DFT results

According to SCAN, wurtzite AlSb (+1.5% shear strain between [11-20] and [0001]) has a calculated band gap of 1.26 eV. As measured, unstrained AlSb (phase not stated) has a band gap of 1.65 eV (77 K, indirect).
At the RPBE level, TaGaC₂ (P6₃mc) shows a formation energy of 0.19 eV/atom.
According to PBE, TbFe4Si2 (Pmn21) has a formation energy of -0.46 eV/atom.
According to rigid-ion Morse (force field), Ti₂ZrBa₃O₉ (Pmm2) (remark: doubtful) has a volume of 13.5 Å³/atom.